DFT results

Compound; Symmetry; Method; Formation energy [eV/atom]
CuAgSb₂S₄; #31; PET-MAD-S 1.6 (machine-learned potential); -0.3